First-principles data

We ran r²SCAN+rVV10//rev-vdW-DF2 on the reaction CH3CH2I* → CH2CH2I* + H* on Ir(111) precovered with 11.6 F per nm² (1.03 nm² cell) (remark: the same calculation in rev-vdW-DF2 missed its lab check on clean surfaces' barriers) and found that its activation energy from the adsorbed reactant is 0.94 eV, its activation barrier for the back reaction starting from separately adsorbed products is 1.05 eV and its coverage-induced shift of the transition-state energy from its clean-surface value, both relative to the gas phase is -0.60 eV.